Calculations on [Al(N(CH<sub>3</sub>)<sub>2</sub>)2(Me-amd)] adsorbed on a (110)-oriented RuAl substrate with a mixed Al/Ru terminating layer (Me-amd: N,N'-dimethylacetamidinate) with detailed balance with unit sticking on rev-vdW-DF2 (remark: this method missed its lab check on binding energies) yield a log10(k<sub>des</sub>/s⁻¹) at 200 °C of -5.3, a log10(k<sub>des</sub>/s⁻¹) at 300 °C of -0.3 and a log10(k<sub>des</sub>/s⁻¹) at 400 °C of 3.1.